monoclinic ordered In0.2Ga0.2Al0.6As (Cm) | vdW-DF2 | alloy formation enthalpy from the Imm2 parent compounds Ga2Al3As5 and In2Al3As5: 2.275 meV per atom